DFT results

We ran r2SCAN+D3(BJ)-ATM on the (0001) facet of Ag5 Al2 [R-3m] (slab thickness = 15.8 Å) and found that its density of states within about 0.2 eV of the Fermi level is 0.266 states/eV per atom.
When a freestanding sheet of Mo1 Se8 Ti2 Zr1 [C2/m] (1-layer) is calculated with hybrid DFT (HSE06), the net magnetic moment is 0.2 μB per atom.
When a freestanding sheet of Pt1 S8 Sn3 [P2/m] (2-layer) is calculated with DFT (LDA), the electron affinity is 5.0 eV.
We ran DFT (LDA) on Ag1 Ca2 Zn5 [P21/m] and found that its density of states within about 0.4 eV of the Fermi level is 0.480 states/eV per atom.